Calculated properties

[BEEF-vdW] cubic YSc7N8 [Fm-3m, #225], Vac_Sc^{0} defect (site 1 of 2), 32-atom supercell, referenced to the pure elements (remark: doubtful): E_form = 8.72 eV
[r²SCAN] orthorhombic TaNb2W4Mo [Pmmm, #47], W_Nb^{0} defect, 32-atom supercell, referenced to the pure elements: E_form = -0.03 eV
[HSE06] orthorhombic MnAu14Ge [Amm2, #38], Mn_Au^{0} defect (site 6 of 7), 32-atom supercell, referenced to the pure elements (remark: doubtful: it includes the strain energy of another functional's geometry): E_form = -1.10 eV
[r2SCAN+D3(BJ)] tetragonal Ta3Ru2Al [P4/mmm, #123], Vac_Ru^{0} defect, 24-atom supercell, referenced to the pure elements: E_form = 2.58 eV